DFT results

We ran DFT (PBEsol) on a (110) slab of Ir$_{2}$ZnAl (around 13 Å in thickness) and found that its vacuum work function is 5.13 eV.
We ran DFT (r2SCAN) on SrMg$_{2}$Rh$_{2}$ (space group No. 127) and found that its a is 7.797 Å and its c lattice constant is 3.099 Å.
We ran PET-MAD-S 1.6 (machine-learned potential) on Mg$_{4}$La$_{4}$ZnCd$_{3}$In$_{4}$ (space group No. 215) and found that its volume is 25.2 Å^3/atom.
When In3Ti2SnO6 (space group C2/m) is calculated with DFT (LDA) (remark: doubtful: it includes the strain energy of another functional's geometry), the formation enthalpy is -1.69 eV/atom.
When the (11-20) surface of La2SbSe (space group R-3m) (8.9 Å film) is calculated with HSEsol, the vacuum work function is 3.10 eV.
We ran DFT (r2SCAN) on LuPd$_{2}$Si (space group No. 62) and found that its calculated band gap is 0.00 eV.
We ran DFT (PBEsol) on SrS$_{3}$ (space group No. 41) and found that its volume is 23.9 Å^3/atom.
When PtSe (space group P42/m) is calculated with B3PW91, the calculated max. energy gap near E$_{F}$ is 1.234 eV and the calculated electronic gap between occupied and empty levels is 1.234 eV.